- CdTiSiO5 (C2/c): r2SCAN shifted to the HSE06 gap onset of direct absorption at 1 per μm 4.39 eV, theoretical onset above band gap 0.20 eV, onset of direct absorption at 10 per μm 4.71 eV, direct absorption at 589 nm 0.00 per μm, efficiency of an ideal solar cell 0.5 μm thick by direct absorption 0.0 %
- tetragonal Na2PdH4 (I4/mmm): r2SCAN shifted to the HSE06 gap onset of direct absorption at 1 per μm 3.48 eV, theoretical onset above band gap 0.01 eV, onset of direct absorption at 10 per μm 3.99 eV, direct absorption at 589 nm 0.00 per μm, efficiency of an ideal solar cell 0.5 μm thick by direct absorption 1.3 %
- trigonal SrSnV2O8 (P-3m1): r2SCAN shifted to the HSE06 gap onset of direct absorption at 1 per μm 5.12 eV, theoretical onset above band gap 0.29 eV, onset of direct absorption at 10 per μm 5.28 eV, direct absorption at 589 nm 0.00 per μm, efficiency of an ideal solar cell 0.5 μm thick by direct absorption 0.0 %
- triclinic (C4H4N2)(C6H2O2F4) (P-1): r2SCAN+rVV10 shifted to the HSE06 gap onset of direct absorption at 1 per μm 3.21 eV, theoretical onset above band gap 0.36 eV, onset of direct absorption at 10 per μm 5.31 eV, direct absorption at 589 nm 0.00 per μm, efficiency of an ideal solar cell 0.5 μm thick by direct absorption 1.1 %
- triclinic C13H10ClNO (P-1): r2SCAN+rVV10 shifted to the HSE06 gap onset of direct absorption at 1 per μm 4.02 eV, theoretical onset above band gap 0.02 eV, onset of direct absorption at 10 per μm 4.10 eV, direct absorption at 589 nm 0.00 per μm, efficiency of an ideal solar cell 0.5 μm thick by direct absorption 0.0 %
- triclinic C6H18Mn2O16 (P-1): r2SCAN+U+rVV10 shifted to the HSE06 gap onset of direct absorption at 1 per μm 5.08 eV, theoretical onset above band gap 0.15 eV, onset of direct absorption at 10 per μm 6.42 eV, direct absorption at 589 nm 0.00 per μm, efficiency of an ideal solar cell 0.5 μm thick by direct absorption 0.0 %
- hexagonal Ce3CuSnS7 (P63): r2SCAN shifted to the HSE06 gap onset of direct absorption at 1 per μm 2.81 eV, theoretical onset above band gap 0.04 eV, onset of direct absorption at 10 per μm 4.06 eV, direct absorption at 589 nm 0.00 per μm, efficiency of an ideal solar cell 0.5 μm thick by direct absorption 5.7 %
- monoclinic C12H17NO4 (C2/c): r2SCAN+rVV10 shifted to the HSE06 gap onset of direct absorption at 1 per μm 4.91 eV, theoretical onset above band gap 0.04 eV, onset of direct absorption at 10 per μm 5.33 eV, direct absorption at 589 nm 0.00 per μm, efficiency of an ideal solar cell 0.5 μm thick by direct absorption 0.0 %
- monoclinic CsP2IO8 (C2/m): r2SCAN shifted to the HSE06 gap onset of direct absorption at 1 per μm 3.94 eV, theoretical onset above band gap 0.29 eV, onset of direct absorption at 10 per μm 4.02 eV, direct absorption at 589 nm 0.00 per μm, efficiency of an ideal solar cell 0.5 μm thick by direct absorption 0.0 %
- 3R-AgScO2: r2SCAN shifted to the HSE06 gap onset of direct absorption at 1 per μm 4.17 eV, theoretical onset above band gap 0.65 eV, onset of direct absorption at 10 per μm 4.22 eV, direct absorption at 589 nm 0.00 per μm, efficiency of an ideal solar cell 0.5 μm thick by direct absorption 0.0 %
- monoclinic RbCaCuCl4 (P21/m): r2SCAN+rVV10 shifted to the HSE06 gap onset of direct absorption at 1 per μm 4.86 eV, theoretical onset above band gap 0.42 eV, onset of direct absorption at 10 per μm 5.82 eV, direct absorption at 589 nm 0.00 per μm, efficiency of an ideal solar cell 0.5 μm thick by direct absorption 0.0 %
- Bi2TiO5 (Pnma): r2SCAN shifted to the HSE06 gap with spin–orbit coupling onset of direct absorption at 1 per μm 3.72 eV, theoretical onset above band gap 0.27 eV, onset of direct absorption at 10 per μm 3.95 eV, direct absorption at 589 nm 0.00 per μm, efficiency of an ideal solar cell 0.5 μm thick by direct absorption 0.4 %
- FrK2At3 (P-3m1): r2SCAN shifted to the HSE06 gap with spin–orbit coupling onset of direct absorption at 1 per μm 2.97 eV, theoretical onset above band gap 0.03 eV, onset of direct absorption at 10 per μm 4.33 eV, direct absorption at 589 nm 0.00 per μm, efficiency of an ideal solar cell 0.5 μm thick by direct absorption 4.8 %
- monoclinic Na4SnO3 (Cc): r2SCAN shifted to the HSE06 gap onset of direct absorption at 1 per μm 3.12 eV, theoretical onset above band gap 0.50 eV, onset of direct absorption at 10 per μm 3.17 eV, direct absorption at 589 nm 0.00 per μm, efficiency of an ideal solar cell 0.5 μm thick by direct absorption 4.2 %
- C16H16CuO4 (P-1): r2SCAN+rVV10 shifted to the HSE06 gap onset of direct absorption at 1 per μm 3.76 eV, theoretical onset above band gap 0.33 eV, onset of direct absorption at 10 per μm 4.24 eV, direct absorption at 589 nm 0.00 per μm, efficiency of an ideal solar cell 0.5 μm thick by direct absorption 0.3 %
- hexagonal CaAl12O19 (P63/mmc): r2SCAN shifted to the HSE06 gap onset of direct absorption at 1 per μm 6.94 eV, theoretical onset above band gap 0.55 eV, onset of direct absorption at 10 per μm 7.58 eV, direct absorption at 589 nm 0.00 per μm, efficiency of an ideal solar cell 0.5 μm thick by direct absorption 0.0 %
- monoclinic ZnMoO4 (C2/m): r2SCAN shifted to the HSE06 gap onset of direct absorption at 1 per μm 5.07 eV, theoretical onset above band gap 0.14 eV, onset of direct absorption at 10 per μm 5.26 eV, direct absorption at 589 nm 0.00 per μm, efficiency of an ideal solar cell 0.5 μm thick by direct absorption 0.0 %
- alphaII-VO(PO4): r2SCAN+rVV10 shifted to the HSE06 gap onset of direct absorption at 1 per μm 3.40 eV, theoretical onset above band gap 0.30 eV, onset of direct absorption at 10 per μm 3.62 eV, direct absorption at 589 nm 0.00 per μm, efficiency of an ideal solar cell 0.5 μm thick by direct absorption 1.6 %
- CsSrTiF6 (Imma): r2SCAN+U shifted to the HSE06 gap onset of direct absorption at 1 per μm 7.46 eV, theoretical onset above band gap 4.21 eV, onset of direct absorption at 10 per μm 7.94 eV, direct absorption at 589 nm 0.00 per μm, efficiency of an ideal solar cell 0.5 μm thick by direct absorption 0.2 %
- monoclinic KBaAuS2 (P2/c): r2SCAN+rVV10 shifted to the HSE06 gap onset of direct absorption at 1 per μm 3.44 eV, theoretical onset above band gap 0.26 eV, onset of direct absorption at 10 per μm 3.72 eV, direct absorption at 589 nm 0.00 per μm, efficiency of an ideal solar cell 0.5 μm thick by direct absorption 1.4 %
- C15H18BrNO4S (P21): r2SCAN+rVV10 shifted to the HSE06 gap onset of direct absorption at 1 per μm 4.93 eV, theoretical onset above band gap 0.15 eV, onset of direct absorption at 10 per μm 5.30 eV, direct absorption at 589 nm 0.00 per μm, efficiency of an ideal solar cell 0.5 μm thick by direct absorption 0.0 %
- trigonal BaYIO6 (P312): r2SCAN shifted to the HSE06 gap onset of direct absorption at 1 per μm 5.02 eV, theoretical onset above band gap 0.84 eV, onset of direct absorption at 10 per μm 5.40 eV, direct absorption at 589 nm 0.00 per μm, efficiency of an ideal solar cell 0.5 μm thick by direct absorption 0.0 %
- NiPdF6 (R-3): r2SCAN+U shifted to the HSE06 gap onset of direct absorption at 1 per μm 3.57 eV, theoretical onset above band gap 0.21 eV, onset of direct absorption at 10 per μm 3.75 eV, direct absorption at 589 nm 0.00 per μm, efficiency of an ideal solar cell 0.5 μm thick by direct absorption 1.0 %
- rhombohedral Pb4SnF10 (R-3m): r2SCAN shifted to the HSE06 gap with spin–orbit coupling onset of direct absorption at 1 per μm 4.35 eV, theoretical onset above band gap 0.17 eV, onset of direct absorption at 10 per μm 5.22 eV, direct absorption at 589 nm 0.00 per μm, efficiency of an ideal solar cell 0.5 μm thick by direct absorption 0.0 %